Simulation summary

CuFeS2 (copper iron disulfide) [P21/c, monoclinic] by r2SCAN meta-GGA → calculated bandgap 0.67 eV [experiment: CuFeS2 (chalcopyrite, I-42d): band gap 0.53 eV (298 K)]
Y4Sn3 [I-43d, cubic] by DFT (PBE) → calculated bandgap 0.00 eV
anti-ReO3-type trisodium nitride by r2SCAN meta-GGA → calculated bandgap 0.00 eV
Ca2GeO4 (dicalcium germanate) [Cmce, orthorhombic] by HSE06 hybrid DFT → calculated bandgap 5.20 eV
MgI2 (magnesium diiodide) [Pbcn, orthorhombic] by HSE06 hybrid DFT → calculated bandgap 3.15 eV
RbRa2Nb3O10 [Cm] by HSE06 hybrid DFT → calculated bandgap 3.42 eV
Sb3O4Cl [P2/c] by r2SCAN+rVV10 → calculated bandgap 3.08 eV
SrCdO2 [R-3m, rhombohedral] by GW (G0W0@r2SCAN) → calculated bandgap 3.41 eV
BaCu2(BO3)2 [I4/mcm] by r2SCAN meta-GGA → calculated bandgap 1.45 eV
CsHSe [P4/nmm, tetragonal], start: HSE06 by GW (G0W0@HSE06) → calculated bandgap 4.97 eV
K2PtAs2 [Cmcm, orthorhombic] by HSE06 hybrid DFT → calculated bandgap 0.85 eV
CsCrS2 [R-3m] by HSE06 hybrid DFT → calculated bandgap 2.42 eV